First-principles data

Within HSE06, the IrCo2(11-20) surface in #187 (3.9 Å slab) (remark: not the ground state; doubtful: it includes the strain energy of another functional's geometry) is found to have a surface energy of 2.20 J/m². the ordered Mg0.5Zn1.5Rh(0 1 0) surface in #11 (6.0 Å slab) was studied in r2SCAN, where its surface energy equals 1.59 J/m². the BaGa5(10-10) surface in #191 (7.9 Å slab) was studied in r2SCAN, where its surface energy equals 0.53 J/m². the YbZnSn(10-10) surface in #186 (8.0 Å slab) was studied in HSE06 (remark: doubtful: it includes the strain energy of another functional's geometry), where its surface energy equals 1.23 J/m². Within PBEsol, the YGaN2(11-20) surface in #156 (7.0 Å slab) is found to have a surface energy of 0.88 J/m². Within r2SCAN, the alpha-lithia(3 1 1) surface (18.0 Å slab) is found to have a surface energy of 1.66 J/m². the Ba4Au3(0001) surface in #166 (9.1 Å slab) was studied in PBEsol, where its surface energy equals 0.34 J/m². The (001) surface of Pd6Au5In in Immm (18.7 Å film) was studied in mBEEF (remark: doubtful: it includes the strain energy of another functional's geometry), where its surface energy equals 1.15 J/m².